rev-vdW-DF2//r2SCAN+rVV10 gives the reaction SnH4(g) → SnH3* + H* (dissociative adsorption) at the two atoms of the upper terrace's last dimer (bare Si and bare Si) on clean Si(001)-(2×1) with rebonded SB steps (cell cross-section 4.73 nm² parallel to the surface) (remark: not checked against measurements; a structure isn't fully relaxed; the steps were kept buckled, though a level form with spins is lower in some methods; the surface has already gained unpaired spins) an adsorption energy before reaction (negative if bound) of -0.45 eV.
HSE06-D3(BJ)//r2SCAN+rVV10 with a ωB97M-V cluster correction predicts that the etch step (*Ge)2GeCl2 + HF(g) → (*Ge)GeCl2F + *GeH (HF breaking the Ge-Ge back bond; once the site has reacted with 1 Cl2) on Ge(100)(2×1) with two Cl atoms per dimer (one on each Ge) (computational cell spanning 1.28 nm² in the surface plane) (remark: not checked against measurements; includes the strain of a crowded layer) has an adsorption energy before reaction (negative if bound) of -0.32 eV and a reaction energy (from the separated reactants to the product) of -0.78 eV.
HSE06-D3(BJ)//r2SCAN+rVV10 predicts that the reaction AsH3(g) → AsH2* + H* (dissociative adsorption; AsH2 goes to the Ge atom and H to the Sn atom) at the two atoms of one dimer (bare Ge and bare Sn) on H/Ge(001)-(2×1), H-covered everywhere but the reaction site (cell cross-section 2.56 nm² parallel to the surface) (remark: not checked against measurements) has an adsorption energy before reaction (negative if bound) of -0.95 eV and a reaction energy (from the separated reactants to the product) of -1.65 eV.
ωB97M-V//r2SCAN+rVV10 gives the reaction AlCl3(g) + H* → AlCl2* + HCl(g) (exchange with a surface group; the molecule's Cl atom bonds to the surface group's H atom, and the rest of the molecule stays on the surface) at a surface N adatom on N-adatom 2×2 surface of GaN(0001), covered with H (cell cross-section 1.05 nm² parallel to the surface) (remark: not checked against measurements) an adsorption energy before reaction (negative if bound) of -3.68 eV and a reaction energy (from the separated reactants to the separated products) of 0.28 eV.